First-principles data

compound, system, theory, remark, adsorption energy (negative if bound) [eV]
Zr(NEtMe)4 adsorbed on amorphous InGaZnO4 with 6.9 OH per nm², "coverage 0.43 per nm², intact", r2SCAN+rVV10, "not checked against measurements; one small patch, and a learned potential made the glass; the surface is metastable, as it has a lower form; at best metastable, as a reacted form is lower in r2SCAN+rVV10", -2.32